Simulation summary

amorphous phase of InGaZnO<sub>4</sub> (3 K/ps quench), In atom (bonded to 5 O; 3.06 Å from the defect) at interstitial H (charge +1; as a hydroxyl; nearest metals Ga at 2.3 Å, Ga at 2.6 Å, In at 2.8 Å, In at 3.1 Å and In at 3.1 Å)
functional: r2SCAN
remark: not checked against measurements; a learned potential made the glass; without the cell's charged background, about 0.2 eV higher per unit of positive charge; with the core hole its sign may differ
In 1s XPS binding energy shift (initial-state approximation) referenced to the mean of all In sites in the defect-free film: 0.22 eV
defect-induced initial-state shift in the In 1s binding energy of the same atom: 0.23 eV